First-principles data

With DFT-r2SCAN, we obtain for copper replacing hafnium in zircon-type HfO4Si (net magnetization 1 μB (q = -2), 0 μB (q = -3)) (remark: such energies were too low in their lab check) a photon energy of vertical emission on electron capture at charge -2, if radiative of 0.69 eV, a vertical optical transition energy for electron ionization at q = -3 of 2.48 eV, an Eem^vert (h⁺ capture, initial q = -3) of 3.52 eV and a Franck-Condon photoionization energy for hole release from charge -2 of 5.30 eV.

Calculations on a Ga atom (bonded to 5 O at 1.89 to 2.00 Å) in a-In-Ga-O (cation ratio In:Ga = 2:1) (defect-free, melt-quenched sample 3) with LAK on r2SCAN geometries (remark: such values missed their lab check; a learned potential made the glass) yield a C_Q(⁷¹Ga) of 15.2 MHz.

Calculations on Si on Ga's site with added H near the interface of pseudomorphic Al0.25Ga0.75N on GaN(0001) (4.2 Å into the Al0.25Ga0.75N from interface 1, the Ga face, (0001), of GaN against Al0.25Ga0.75N) with TASK (remark: one site in one model; a metastable level in HSE06; the passivant doesn't stay bonded at the defect; the same calculation in HSE06 missed its lab check) yield a (+1/0) charge transition level above the VBM of GaN of 0.79 eV.

Calculations on wurtzite AlN with As on 8.33% of the anion sites (stress-free, Al48N44As4 cell, lowest unconstrained path found for polarization reversal in 48 formula units) with HSE06 on r2SCAN+rVV10 geometries yield a calculated bandgap energy (at the transition state) of 3.88 eV.

With r2SCAN ΔSCF on r2SCAN+rVV10 geometries, we obtain for an Al atom (bonded to 3 Cl, and to O of the surface) of intact adsorbed AlCl3 on bare monoclinic HfO2(-111) (coverage 0.76 per nm²) (remark: its lab check passed, but had no case like this; its calibration, in a metal, may not carry over) an Al 2p3/2 core-level binding energy (CLBE, from the surface's pre-adsorption vacuum level, aligned to one measured peak) of 79.94 eV.

Calculations on the reaction Co(tmeda)Cl* → CoCl* + tmeda* on Co(0001) (tmeda: tetramethylethylenediamine) with RPBE//rev-vdW-DF2 (remark: this method puts whole depositions too far uphill; a pose with a barely broken bond is lower) yield a surface reaction energy ΔE, each adsorbate in its own cell of 0.48 eV.

With HISS, we obtain for nitrogen replacing oxygen next to an oxygen vacancy defect in β-Ga2O3 [C2/m] (4-fold Ga-coordinated O site (mean distance 2.01 Å) and 3-fold Ga-coordinated O site (mean distance 1.87 Å), total magnetic moment 1 μB for q = +2 and 0 μB for q = +1, metastable configuration for q = +1) (remark: such values missed their lab check) a photon energy of vertical emission on electron capture at charge +2, if radiative of 1.19 eV and a vertical optical transition energy for electron ionization at q = +1 of 3.59 eV.

With HSE06-D3(BJ)//r2SCAN+rVV10, we obtain for the etch step (*N)2(*NH)HfF + HF(g) → (*N)2HfF2···*NH2 (HF adding across the Hf-N back bond (to *NH); Hf in place of the reacting Si atom; the site also has a dative bond to *NH) on (0001) surface of β-Si3N4 terminated by NH2 (6.0 nm⁻²) and NH (6.0 nm⁻²) (1.50 nm² surface cell) (remark: not checked against measurements) an E_ads = E(surface + reactant) − E(surface) − E(reactant) of -0.70 eV and an E_rxn (product minus isolated reactants) of -1.52 eV.

Calculations on H2O on CO/Mo(110) at a precoverage of 12.5 CO/nm² (surface cell area 1.12 nm²) with rev-vdW-DF2 yield a closest O(ads)–Mo(surf) contact of 2.26 Å and a length of the O–H bond in the adsorbed state of 1.00 Å.

Calculations on bond scission in adsorbed SiClCH3 yielding SiCH3* + Cl* on the Ni/Si termination of NiSi(010) (Miller indices for b < a < c) with harmonic transition-state theory on RPBE//rev-vdW-DF2 (remark: the surface itself rearranges; the barrier may be too low, as DFT didn't follow the whole path) yield a log10 kf(200 °C) in s⁻¹ of 7.8, a log10 kf(300 °C) in s⁻¹ of 8.7, a log10 kf(400 °C) in s⁻¹ of 9.3 and a base-10 logarithm of the per-site reverse rate constant in s⁻¹ at 300 °C and unit coverages of 5.2.

Calculations on a Zn atom (bonded to 4 O at 1.91 to 2.08 Å) in a-Ga-Zn-O (cation ratio Ga:Zn = 1:5) (defect-free, melt-quenched sample 3) with LAK on r2SCAN geometries (remark: such values missed their lab check; a learned potential made the glass) yield a zinc-67 quadrupolar coupling C_Q of -21.7 MHz.

Calculations on an O atom (bonded to 2 Hf at 2.06 to 2.59 Å and 2 Zr at 2.07 to 2.15 Å; 2.8 Å from the defect's centre; 2.9 Å into the orthorhombic Hf0.5Zr0.5O2 from the interface) at an O vacancy (charge +1; spin moment 1 μB; 4.5 Å into the orthorhombic Hf0.5Zr0.5O2 from the interface) in a stack of orthorhombic Hf0.5Zr0.5O2(100) on amorphous SiO2 with PBEsol ΔSCF on HSE06 geometries (remark: atoms' shifts narrowly missed their lab check; one small model of the interface; the alloy is an ordered stand-in) yield an initial-state term of the O 1s binding-energy shift relative to the average line in the orthorhombic Hf0.5Zr0.5O2 without the defect of 0.29 eV and a final-state term of ΔEB(O 1s) relative to the mean EB inside defect-free orthorhombic Hf0.5Zr0.5O2 of 0.02 eV.

With r2SCAN ΔSCF on r2SCAN+rVV10 geometries, we obtain for an In atom (in CH4InO; bonded to O and C, and to 2 O of the surface) of the adsorbed product of the step O-InMe2* + H2O → O-InMe(OH)* + CH4 (earlier: InMe3 binds at O-H and loses Me as CH4) on hydroxylated bixbyite In2O3(111) substrate with 3.4 × 10¹⁴ bridging OH groups/cm² (adsorbate coverage of 0.56 per nm²) (remark: not checked against measurements; the product may have lower forms) a binding-energy shift ΔEB of the In 3d5/2 peak from In with 3 C neighbours in trimethylindium vapour of -1.25 eV, an initial-state component of the In 3d5/2 CLS relative to In bonded to 3 C in gaseous TMIn of -0.31 eV and a core-hole screening contribution to the In 3d5/2 BE shift, referenced to In bonded to 3 C in gaseous TMI of -0.94 eV.

Calculations on the gas-phase dissociation Sn(NHMe)(NEtMe) → Sn(NHMe) + NEtMe with CCSD(T)//ωB97X-D3(BJ) (remark: not checked against measurements) yield a bond cleavage energy at 0 K of 2.73 eV.

Calculations on a Zn atom (bonded to 3 O; to 4 O without the defect; 1.72 Å from the defect) at an O vacancy holding one H (charge -1; as H on metal; the missing O was bonded to 1 In, 1 Ga and 1 Zn; nearest metals Zn at 1.7 Å, In at 1.9 Å, Ga at 2.3 Å, Ga at 2.6 Å and Ga at 3.1 Å) in amorphous InGaZnO4 with HSE06 on r2SCAN geometries (remark: such values missed their lab check; a learned potential made the glass; it may ionize in a larger cell; metals trap two of the electrons, and in HSE06 such forms are almost never as stable as charge +1) yield a zinc-67 quadrupolar coupling C_Q of 11.2 MHz.

With transition-state theory with Eckart tunneling on PW6B95-D3(BJ)//ωB97X-D3(BJ), we obtain for the gas-phase protolysis Sc(acac)3 + HI → Sc(acac)2I + Hacac (Hacac: acetylacetone (enol), acac: acetylacetonate) (remark: the same calculation in ωB97M-V missed its lab check on rates; overstated, as the saddle lies below the reactants) a log10 of the high-pressure-limit rate constant (cm³ molecule⁻¹ s⁻¹) at 100 °C of -15.0, a log10 of the high-pressure-limit rate constant (cm³ molecule⁻¹ s⁻¹) at 200 °C of -15.0, a log10 of the high-pressure-limit rate constant (cm³ molecule⁻¹ s⁻¹) at 300 °C of -14.9 and a log10 of the high-pressure-limit rate constant (cm³ molecule⁻¹ s⁻¹) at 400 °C of -14.9.

Calculations on Ce-doped polar orthorhombic ZrO2 (Pca2₁) with Ce on 12.5% of cation sites (Zr28Ce4O64 SQS supercell, one configuration, matched to the polar phase's (111) plane at +2% biaxial strain, own lowest-energy orientation) with HSE06 on r2SCAN+rVV10 geometries (remark: not checked against measurements) yield an energy difference from the polar Pca2_1 film, E − E_film(Pca2_1) of 0.0 meV per formula unit.

With DD-r2SCAN, we obtain for tungsten replacing aluminum in α-Al2O3 (net magnetization 1 μB (q = -2), 0 μB (q = -3)) (remark: one charge is never the lowest (negative U); one vibration describes it poorly; a lower state was found; such values missed their lab check) a S (q = -2, from the q = -3 geometry) of 43, an effective phonon frequency ħΩ for charge state -2 in the -2/-3 configuration coordinate diagram of 37 meV, a S (q = -3, from the q = -2 geometry) of 36, an effective phonon frequency ħΩ for charge state -3 in the -2/-3 configuration coordinate diagram of 38 meV and an emission linewidth at 0 K for hole capture by the -3 charge state of 0.57 eV.

With RPBE on r2SCAN geometries, we obtain for osmium replacing titanium in TiAl3 intermetallic [I4/mmm] (rich limits from the elemental reference phases or the onset of spontaneous vacancy formation, neglecting secondary compound phases) (remark: not checked against measurements) a solution energy of Os under Ti-rich conditions, relative to bulk Os of 0.59 eV and a solution energy of Os under Al-rich conditions, relative to bulk Os of -0.96 eV.

Calculations on a Ga atom (neighbours O at 1.82, 1.83, 1.86 and 1.88 Å; nearest metal Ga at 2.82 Å; 1.96 Å from the defect) at an O vacancy (charge +2; the missing O was bonded to 3 Ga; nearest metals Ga at 2.0 Å, Ga at 2.1 Å, Ga at 2.7 Å, Ga at 2.7 Å and Zn at 3.2 Å) in a-Ga-Zn-O (cation ratio Ga:Zn = 5:1) with DFT-r2SCAN (remark: not checked against measurements; a learned potential made the glass; without the cell's charged background, about 0.2 eV higher per unit of positive charge; with the core hole its sign may differ) yield a Ga 1s BE shift (initial state only) vs. mean Ga BE of the defect-free film of 0.20 eV and an initial-state Ga 1s core-level binding energy shift relative to the same atom in the defect-free structure of 0.78 eV.

Calculations on the reaction Hf-N + H2 → Hf-H + H-N of one molecule with one Hf-N bond in amorphous Hf2Si2O5N2 (at one 2.05 Å bond picked for a low product, with the attacked Hf bonded to 3 N and 3 O, and the leaving N to 1 Si and 2 Hf at angles of 116° and 130° to the bond) with PBE0-D3(BJ) on r2SCAN+rVV10 geometries (remark: barely checked against measurements; a learned potential made the glass; probably about 0.2 eV too low, to judge by coupled cluster on molecules; the search is unsure in glasses with a metal; the attacked bond doesn't fully break) yield an E(TS) − E(free molecule) − E(empty glass) of 0.76 eV and an E_act with respect to the molecule's most favorable state next to the bond of 0.46 eV.

Calculations on a Ge dangling bond (backed by two Si and one Ge) near the interface of SiO2 on relaxed Si0.75Ge0.25(001) (0.9 Å into the Si0.75Ge0.25 from interface 1, total charge 0, reaction: Ge• + HCl → Ge-Cl + H) with LC-ωPBE (remark: one path at one site in one model; the released atom ends up bonded, not free; an end point may not be fully relaxed; the path dips below its start; not checked against measurements) yield an EIS relative to neutral DB + HCl(g) of 1.10 eV.

With DD-r2SCAN, we obtain for Mg on Hf's site next to Sc on Hf's site in HfZrO4 [Pc] (an ordered alloy, in its lowest form at each charge) (remark: not checked against measurements) a lowest of the three principal elastic dipole components, charge -1, Fermi level pinned to the VBM (positive = lattice dilation) of -4.2 eV, a P2 (principal elastic dipole components ordered P1 ≤ P2 ≤ P3, positive = expansive), q = -1, EF = E_VBM of 6.9 eV and a largest eigenvalue of the defect force-dipole tensor at charge -1, with the Fermi level at the valence band edge (positive when the defect expands the lattice) of 11.1 eV.

With DFT-r2SCAN, we obtain for the recoil ejection of Cl from the surface of Si(110), with one H on each top Si atom, then modified (added HCl: 4.8 per nm²) (kick along the outward normal to the Cl atom, which has 1 Cl-Si bond to the surface and is outermost, 1.25 nm² cell at 0 K) an initial length of the Cl–Si bond to the surface of 2.06 Å and a pre-kick Bader charge of the kicked Cl of -0.75 e.

Calculations on a free-standing (100) film of 4 cation layers cut from antipolar orthorhombic (Pbca) ZrO2 (indexed on a 10.1 × 5.3 × 5.1 Å cell, bare) with r2SCAN+rVV10 (remark: not checked against measurements; it may have no barrier to the lower form; only metastable) yield a surface energy γ (mean of both faces) of 2.11 J/m^2, a ΔE vs. bulk monoclinic (P21/c) of 901.4 meV per cation, a ΔE above the lowest-energy configuration found for the same film of 135 meV per cation and a magnitude of the vacuum-level step across the film of 0.00 eV.

With DFT-r2SCAN, we obtain for an In atom (bonded to 6 O; 2.81 Å from the defect) at interstitial H (charge -1; as a hydroxyl; nearest metals Zn at 2.3 Å, Zn at 2.4 Å, Zn at 2.5 Å, Zn at 2.6 Å and In at 2.8 Å) in amorphous indium gallium zinc oxide with an atomic ratio of In:Ga:Zn = 2:1:3 (remark: not checked against measurements; a learned potential made the glass; metals trap two of the electrons, and in HSE06 such forms are almost never as stable as charge +1; includes a lasting rearrangement of the glass; without the cell's charged background, about 0.2 eV higher per unit of positive charge; with the core hole its sign may differ) an In 1s BE shift (initial state only) vs. mean In BE of the defect-free film of -0.15 eV and an initial-state In 1s core-level binding energy shift relative to the same atom in the defect-free structure of -0.04 eV.

With r2SCAN+rVV10, we obtain for a shorted capacitor of wurtzite Al0.67Sc0.33N (0001) between Pt(111) electrodes (8 cation planes thick, ordered alloy with zigzag chains of the rarer cation, fcc Pt strained to fit the film, abrupt single-domain model, with Ti in place of the metal of the electrode's first plane at its top interface, polarized toward the top interface, planes counted from the interface that the polarization points away from) (remark: not checked against measurements; an electrode reconstructed) an out-of-plane polar displacement of cations relative to anions in cation layer 7 of 0.46 Å and an out-of-plane polar displacement of cations relative to anions in cation layer 8 of 0.47 Å.

Calculations on an As monovacancy near the interface of Al2O3-capped, In-terminated InAs(001) (distance into InAs from interface 1 of 5.1 Å, interface 1 being the upper (001) face of InAs with cation termination, against Al2O3, neighbours 4 In) with TASK (remark: one site in one model; a metastable level in HSE06; the same calculation in HSE06 missed its lab check) yield a (+1/0) charge transition level above the VBM of InAs of 0.57 eV and a (0/-1) charge transition level above the VBM of InAs of 0.51 eV.

Calculations on Y on Ti's site in tetragonal BaTiO3 [P4mm] (in the growth that favours it most, with chemical potentials relative to the elements of -8.18 eV for Y and -8.88 eV for Ti) with r2SCAN with HSE06 band edges (remark: the perfect host is probably unstable at 0 K; not checked against measurements) yield a defect formation energy at the valence band maximum (q = +1) of 1.36 eV.

Calculations on strontium replacing germanium in Ge4SSe3 [P-1] (ordered alloy, 2i site coordinated by 1 S and 2 Se, average bond length 2.53 Å, elemental reservoirs) with DFT-HSE06 (remark: not checked against measurements) yield a formation energy with the Fermi level at midgap of -3.62 eV, a preferred defect charge q with the electron chemical potential at mid-gap of 0.00 e and a defect formation energy at the valence band maximum (q = 0) of -3.62 eV.

Calculations on gadolinium replacing molybdenum in 3R-MoS2 [R3m] with G₀W₀@r2SCAN + r2SCAN+rVV10 relaxation energies (remark: the carriers may be the host's own; not converged with the cell's size; not checked against measurements; 4f levels left out) yield a (-1/-2) thermodynamic transition level above the valence band edge of 0.77 eV.

With r2SCAN+rVV10, we obtain for a shorted capacitor of wurtzite AlN (0001) between Ti-ended TiN(111) electrodes (8 cation planes thick, rock-salt TiN strained to fit the film, abrupt single-domain model, with 1 N added for each outermost cation at its top interface, polarized toward the top interface) (remark: not checked against measurements; includes any change in the interface's reconstruction) an energy relative to the stoichiometric interface (N2 reference at 0 K, uncorrected) of -3.03 eV per N added.